(010) CsHg2InSe4 surface [I222], slab thickness = 12.6 Å | r2SCAN meta-GGA | surface formation energy: 0.1 J/m^2
eta2-AlCu, In dopant on a Cu site (site 3 of 3), 1/15 substitution | r2SCAN meta-GGA | D(E) averaged from about 0.4 eV below to about 0.4 eV above EF: 0.220 states/eV per atom
(001) Ag3Te2 surface [P-421m], slab thickness = 10.2 Å | BLYP | D(E) averaged from about 0.2 eV below to about 0.2 eV above EF: 0.651 states/eV per atom
(001) AuBaMg2 surface [Cmcm], slab thickness = 4.2 Å | r2SCAN meta-GGA | workfunction: 3.0 eV
(001) AgBr2Cs surface [P4/nmm], slab thickness = 10.1 Å | PBEsol+D3(BJ) | calculated band gap: 1.8 eV
Al3CoHf2 [P63/mmc], neutral Hf vacancy defect, 36 atoms/cell | HSE06 hybrid DFT | D(E) averaged from about 0.4 eV below to about 0.4 eV above EF: 0.431 states/eV per atom | near-EF spin polarization: 13.40 % | maximum site-projected spin moment: 1.731 Bohr magnetons
(001) N4OSr8 surface [F-43m], slab thickness = 5.4 Å | HISS+SOC | workfunction: 2.5 eV
(110) AgAl5Ni4 surface [P4/mmm], slab thickness = 6.1 Å | DFT (PBEsol) | workfunction: 4.8 eV